## Au4Si, (110) film, about 8 Å thick
HISS+SOC results
remark: doubtful: this k-mesh is coarse for a metal
work function: 4.45 eV

## Ba3Fe2SnO9 (P4/mmm), neutral O vacancy (site 4 of 4), 30-atom cell
DFT-r2SCAN results
remark: doubtful: the average over energy may be far from the value at the Fermi level itself, and can even change the other way
density of states within about 0.4 eV of the Fermi level: 0.044 states/eV per atom
spin polarisation near the Fermi level: 19.69 %